Computed values

Formula  Space group  Case  Theory  Remark  Result  experiment
Nb2FeS6  Cm  +0.8% uniaxial deformation along [010]  PET-OMat-S+D3(BJ) (machine-learned potential)  -  cell volume per atom 17.4 Å³/atom  -
Ni3Co3Fe  P6_3/m  biaxial ε_∥ = -1.2%, (0001) plane  rVV10  -  DOS near E_F (about ±0.4 eV) 0.811 states/eV per atom; electron spin polarization in an energy window around E_F -41.39 %; highest spin magnetic moment among all atomic sites 2.579 μ_B  -
Kr  Fm-3m  at 8 GPa  DFT (LDA)  -  computed direct gap E_g,dir 7.480 eV  Kr (solid, Fm-3m) at ambient pressure: band gap 11.6 eV (single crystal)
LaCuGa3  I4mm  -  WC  -  DOS near E_F (about ±0.2 eV) 0.313 states/eV per atom  -
CoTi3Hf3SeS  P-6  biaxial ε_∥ = +1.6%, (0001) plane  DFT (r2SCAN)  -  cell length a 7.145 Å; c-axis lattice parameter 3.382 Å; theoretical density 9.430 g cm⁻³; avg. NN distance r_NN 2.578 Å; shortest Se–neighbor distance in the first coordination shell 2.775 Å; maximum first-shell bond length around selenium 2.798 Å  -
VPd3  Pm-3m  +0.5% biaxial strain in the (001) plane  rSCAN  doubtful: the cells may be in different spin or electronic states, so their differences needn't come from the stated change  net magnetization 0.36 μB per atom  -
TiIn2RbCl6  R3  -  PET-OMat-S (machine-learned potential)  -  cell volume per atom 33.0 Å³/atom  -
GaAu2RhSc4  R-3m  at 3 GPa  DFT (PBEsol)  -  cell volume per atom 17.7 Å³/atom  -